Computed values

compound; space group; method; ρλ along the worst axis [×10⁻¹⁶ Ω m²]
monoclinic CaAu4In5; C2/m, no. 12; DFT (r2SCAN); 18.5
rhombohedral YAgAu4Al2; R-3m, no. 166; DFT (r2SCAN); 20.0